crystal & symmetry & method & result \\
\hline
Ru$_2$La$_3$B$_2$N$_3$ & No. 139 & r²SCAN & interband ε2 (3 eV) 9.8; interband ε2 (5 eV) 6.1 \\
Y$_8$Sb$_3$AsTe$_4$ & No. 166 & r2SCAN+rVV10 & interband ε2 (0.5 eV) 8.4; interband ε2 (0.75 eV) 7.0; interband ε2 (1 eV) 3.5; interband ε2 (1.25 eV) 2.2; interband ε2 (1.5 eV) 1.9; interband ε2 (2 eV) 4.1 \\
Ag5F6 & C2/m & r²SCAN & interband ε2 (0.5 eV) 11; interband ε2 (0.75 eV) 2.0; interband ε2 (1 eV) 1.0; interband ε2 (1.25 eV) 0.94; interband ε2 (1.5 eV) 0.68; interband ε2 (2 eV) 0.37 \\
Ir$_3$RhY$_2$Si$_4$ & No. 115 & r²SCAN & interband ε2 (0.5 eV) 45; interband ε2 (0.75 eV) 34; interband ε2 (1 eV) 44; interband ε2 (1.25 eV) 33; interband ε2 (1.5 eV) 21; interband ε2 (2 eV) 15 \\